DFT results

formula; space group; system; method; remark; electron effective mass m* [m₀]; lab value
WAlO4; C2/m, #12; +2.4% biaxial strain in the (001) plane, other dimensions held; r2SCAN; doubtful; 2.39; -
SrTaF7; P2_1/m, #11; -; r2SCAN; doubtful; 6.22; -
Sr2TaNbN2O4; P4cc, #103; at 2.5 GPa; mTASK; -; 0.59; -
SrWO4; P2/c, #13; -; r2SCAN; doubtful; 2.66; -
spinel Y2CdS4; -; -; PBEsol; -; 0.22; -
Ag2Se; Pn-3m; -; r2SCAN; -; 0.28; Ag2Se (P212121): electron mass 0.12 m_e
orthorhombic BeSiN2; -; -1.5% biaxial strain in the (010) plane, other dimensions held; LDA; -; 0.46; -
RbAuTeSe2; C2/c; -; PBEsol; -; 0.27; -